Calculated properties

HSE06 on r2SCAN geometries run on low-density a-InGaZnO4 (ρ = 5.24 g/cm³), Ga atom (bonded to 4 O; 3.41 Å from the defect) at an O vacancy holding one H (charge -1; as H on metal; the missing O was bonded to 1 In and 2 Zn; nearest metals Zn at 1.9 Å, In at 2.4 Å, Zn at 2.8 Å, Ga at 3.2 Å and Ga at 3.4 Å) (remark: such values missed their lab check; a learned potential made the glass; metals trap two of the electrons, and in HSE06 such forms are almost never as stable as charge +1; the sign means little, as η is near 1) finished: ⁷¹Ga quadrupole coupling C_Q (eQV_zz/h) = 12.9 MHz
r2SCAN+rVV10 run on wurtzite-structure Al0.75Sc0.25N with 12.5% of its cation sites occupied by La, σ = 0, single SQS configuration, Al30Sc12La6N48 finished: average Born effective charge of Al perpendicular to the c axis = 2.65 e, mean c-axis Born effective charge of Al = 2.77 e, average Born effective charge of La perpendicular to the c axis = 3.79 e, mean c-axis Born effective charge of La = 3.91 e, average Born effective charge of Sc perpendicular to the c axis = 3.10 e, mean c-axis Born effective charge of Sc = 3.35 e
HSE06 on r2SCAN+rVV10 geometries run on O in place of N at the 180° domain wall on (10-10) in wurtzite AlN, the zigzag inversion boundary IDB*, charge +1, one defect per 185 Å² of wall (remark: not checked against measurements; uncorrected for its images' field, which can attract the wall) finished: Eb to the domain wall (positive if attractive) = 0.139 eV, magnitude of the energy change of the defect from one domain to the other = 0.000 eV
DFT (PBEsol) run on OH-terminated amorphous SiO2 (4.1 OH nm⁻²), band of the O-H stretch of hydrogen-bonded OH bonded to Si (the lower in wavenumber of 2 such; one mode per cell) at the reacting site after the step O-H* + SiH3(NiPr2) → O-SiH3* + HNiPr2, slab model with a cell area of 1.5 nm² (remark: one small patch, and a learned potential made the glass; the product may have lower forms) finished: ⟨d⟩ of the stretching bonds = 1.001 angstrom
DFT (r2SCAN) run on tetragonal ZrO2:Ge (P42/nmc, Ge at 6.25% of cations), in-plane lattice fixed to the polar phase's (111) plane at +3% biaxial strain, most stable orientation of this phase, one Zr30Ge2O64 special quasirandom structure (remark: not checked against measurements; the tetragonal cell is distorted, and is tetragonal only on average) finished: mean high-frequency relative permittivity = 4.93
HISS run on β-Si3N4 (P63/m), Zn dopant on a Si site, total magnetic moment 1 μB for q = +1 and 2 μB for q = 0 (remark: the spin is unsure; a lower electronic state was found; one vibration describes it poorly; such values missed their lab check) finished: effective mode energy in charge state +1, one-dimensional +1/0 configuration coordinate = 89 meV, Huang–Rhys factor for lattice relaxation after the charge-state change +1 → 0, evaluated in charge state 0 = 110, effective mode energy in charge state 0, one-dimensional +1/0 configuration coordinate = 41 meV, emission linewidth at 0 K for electron capture by the +1 charge state = 0.92 eV
a mean-field microkinetic model on optB88-vdW//rev-vdW-DF2 (worse than guessing on published processes) run on thermal ALD of Ru on Ru(0001) from Ru(dmbd)(CO)3, then (CH3)2NNH2, doses: 10 Pa for 2 s then 100 Pa for 10 s, with 5 s purges, dmbd: 2,3-dimethylbutadiene (remark: this model missed its lab check; the model has no sink for the precursor's carbon, so any that stays limits growth; no growth of Ru, with solid C favoured; that may be false, as this functional puts deposition too far uphill; not yet steady) finished: net number of Ru atoms deposited per unit area per cycle at 200 °C = 0.00 atoms/nm²
r2SCAN+rVV10 run on clean InP(110), reaction Ga(CH3)3(g) → Ga(CH3)2* + CH3* (dissociative adsorption; Ga(CH3)2 goes to the P atom and CH3 to the In atom) at two bonded surface atoms (bare In and bare P), 1.47 nm² cell (remark: charges from the smooth valence density) finished: transition-state Bader charge of the reacting phosphorus atom = -1.00 e, transition-state Bader charge of the reacting indium atom = 0.97 e, transition-state Bader charge of the reacting gallium atom = 1.20 e, transition-state Bader charge of the reacting carbon atom = -0.51 e